Calculated properties

Task: estimate the r2SCAN+rVV10 with HSE06 band edges result for rhombohedral BiAlO3(11-20) contacted by cubic Rh(110) (remark: this method failed a lab check: a barrier's change between two metals on one substrate).
Answer: Schottky barrier to the conduction band 1.86 eV and Schottky barrier to the valence band 1.82 eV